Computed values

According to PBEsol, AuGaTe$_{2}$ in No. 140 (remark: doubtful: it includes the strain energy of another functional's geometry) has an energy of formation of 0.11 eV/atom.
At the rSCAN level, Ga$_{2}$AlP$_{3}$ in No. 44 shows a volume of 20.3 Å³/atom.